Simulation summary

compound  symmetry  system  theory  remark  conduction-band effective mass [m_e]
W2S3Se  Cm  -  rev-vdW-DF2  doubtful  0.53
RbTlZn$_2$As$_2$  P$\bar{3}$m1, No. 164  -  PBEsol  -  0.04
C$_{10}$H$_{10}$F$_6$BrN$_2$P  C2/m, No. 12  -  LDA  -  3.32
Al6Se5S  P3m1  at 0.5 GPa  r²SCAN+D3(BJ)  -  0.46